Calculated properties

Bi$_4$AuRh (C2/m) / Meep, on r²SCAN+rVV10 / wire-grid polarisation extinction ratio for 248 nm light: 22.1 dB / wire-grid transmission for the passed polarisation at 248 nm: 50 %